We ran rev-vdW-DF2 on an ordered monolayer of the carboxylic acid C7H6O2 (R-COOH → RCOO* + ½ H2, R = phenyl) on bare Cu(100) (3.94 molecules per nm², 2 per cell) and found that its mean number of bonds to the surface is 3 per molecule and its mean bond length from the molecule's O to the surface's Cu is 2.07 Å. When an ordered monolayer of the phosphonic acid C12H11O3P (R-PO(OH)2 → RPO3H* + ½ H2, R = biphenyl-4-yl) on pristine Mo(110) (3.58 molecules/nm², 1 per cell) is calculated with rev-vdW-DF2, the mean number of bonds to the surface is 3 per molecule and the mean bond length from the molecule's O to the surface's Mo is 2.27 Å. When an ordered monolayer of the thiol C12H10S (R-SH → RS* + ½ H2, R = biphenyl-4-yl) on bare TiN(100) surface (3.2 molecules/nm², 2 per cell) is calculated with rev-vdW-DF2, the mean number of bonds to the surface is 2 per molecule and the mean bond length from the molecule's S to the surface's Ti is 2.64 Å. When an ordered monolayer of the amine C6H7N (R-NH2 → RNH2*, R = phenyl) on pristine Ru(0001) (3.97 molecules/nm², 2 per cell) is calculated with rev-vdW-DF2, the mean number of bonds to the surface is 1 per molecule and the mean bond length from the molecule's N to the surface's Ru is 2.27 Å. We ran rev-vdW-DF2 on an ordered monolayer of the amine C6H7N (R-NH2 → RNH2*, R = phenyl) on clean α-Al2O3(0001) surface (3.41 molecules/nm², 2 per cell) and found that its mean number of bonds to the surface is 1 per molecule and its mean bond length from the molecule's N to the surface's Al is 2.02 Å. When an ordered monolayer of the phosphonic acid C6H7O3P (R-PO(OH)2 → RPO3H* + ½ H2, R = phenyl) on pristine Au(111) (3.43 molecules/nm², 1 per cell) is calculated with rev-vdW-DF2 (remark: without the herringbone reconstruction), the mean number of bonds to the surface is 2 per molecule and the mean bond length from the molecule's O to the surface's Au is 2.28 Å. We ran rev-vdW-DF2 on an ordered monolayer of the thiol C6HF5S (R-SH → RS* + H*, R = pentafluorophenyl, H* on a surface anion) on unmodified HfO2(-111) in the monoclinic phase (3.44 molecules/nm², 3 per cell) and found that its mean number of bonds to the surface is 2.33 per molecule, its mean bond length from the molecule's F to the surface's Hf is 2.50 Å and its mean bond length from the molecule's S to the surface's Hf is 2.91 Å. When an ordered monolayer of the thiol C12H10S (R-SH → RS* + ½ H2, R = biphenyl-4-yl) on bare W(110) (3.54 molecules per nm², 1 per cell) is calculated with rev-vdW-DF2, the mean number of bonds to the surface is 3 per molecule and the mean bond length from the molecule's S to the surface's W is 2.50 Å. We ran rev-vdW-DF2 on an ordered monolayer of the phosphonic acid C12H11O3P (R-PO(OH)2 → RPO3H* + H*, R = biphenyl-4-yl, H* on a surface anion) on unmodified WO3(001) in the monoclinic phase (3.69 molecules/nm², 2 per cell) (remark: protons moved, so the layer isn't quite the equation's product) and found that its mean number of bonds to the surface is 1 per molecule and its mean bond length from the molecule's O to the surface's W is 2.20 Å. We ran rev-vdW-DF2 on an ordered monolayer of the phosphonic acid C6H7O3P (R-PO(OH)2 → RPO3H* + H*, R = phenyl, H* on a surface anion) on unmodified ZrO2(-111) in the monoclinic phase (4.51 molecules/nm², 2 per cell) and found that its mean number of bonds to the surface is 1.5 per molecule and its mean bond length from the molecule's O to the surface's Zr is 2.17 Å. We ran rev-vdW-DF2 on an ordered monolayer of the carboxylic acid C7H6O2 (R-COOH → RCOO* + H*, R = phenyl, H* on a surface anion) on bare Cu2O(111) (3.23 molecules per nm², 1 per cell) (remark: a non-stoichiometric surface may be more stable; protons moved, so the layer isn't quite the equation's product; includes a rearrangement of the surface) and found that its mean number of bonds to the surface is 1 per molecule and its bond length from the molecule's O to the surface's Cu is 1.86 Å. When an ordered monolayer of the carboxylic acid C7H6O2 (R-COOH → RCOO* + ½ H2, R = phenyl) on pristine Co(0001) (3.81 molecules/nm², 2 per cell) is calculated with rev-vdW-DF2, the mean number of bonds to the surface is 2 per molecule and the mean bond length from the molecule's O to the surface's Co is 1.96 Å.